HSE06 predicts that a (100) slab of In2CuPSe2 (space group I-4m2) (10.3 Å film) has an ionization potential of 4.88 eV.